DFT results

Calculations on ZnAgRhH6 [F-43m] with r2SCAN yield a mean electron mass of 0.60 m_e.

Calculations on Cs2TaSI5 [I4mm] with optB88-vdW (remark: doubtful) yield a mean electron mass of 0.90 m_e.

Calculations on In3Al2P5 [R3m] with r2SCAN yield a mean electron mass of 0.38 m_e.

Calculations on tetragonal CdNa3H5 [I4/mcm] with PBEsol yield a mean electron mass of 0.59 m_e.

With r2SCAN, we obtain for monoclinic Pb3SnCl8 [Cm] a mean electron mass of 0.65 m_e.

With r2SCAN, we obtain for Li4MgN2 [R-3m] a mean electron mass of 0.19 m_e.

Calculations on BaCdH2O2F2 [Pm] with PBEsol+D3(BJ) yield a mean electron mass of 0.46 m_e.

Calculations on tetragonal KRb2TeH [P4/mmm] with PBEsol+D3 yield a mean electron mass of 0.50 m_e.

With r2SCAN, we obtain for cubic KCsTe [F-43m] a mean electron mass of 0.33 m_e.

With r2SCAN, we obtain for rhombohedral ordered AlAs0.25Sb0.75 [R3m] a mean electron mass of 0.14 m_e.

With r2SCAN, we obtain for monoclinic Sc4S4TeSe [C2/m] a mean electron mass of 0.75 m_e.

With PBEsol, we obtain for orthorhombic Ca2SiO4 [Pbam] a mean electron mass of 0.50 m_e.